Computed values

ordered Ge<sub>0.25</sub>Si<sub>0.75</sub>O<sub>2</sub> (space group P-4), uniaxially strained by +1% along [100]; PBEsol; electron effective mass m*: 0.60 m_e
Al<sub>3</sub>B<sub>5</sub>N<sub>8</sub> (space group Pmm2), 2 GPa; r2SCAN; electron effective mass m*: 0.74 m_e